Computed values

crystal  system  method  me* [m_0]
cubic BN  at 3 GPa  PBEsol  0.38